Simulation summary

Q: What does r²SCAN give for Zr2NiC (space group Cmcm)?
A: The reflectivity (450 nm) is 49 %, the reflectivity (550 nm) is 52 %, the reflectivity (633 nm) is 50 % and the reflectivity (650 nm) is 50 %.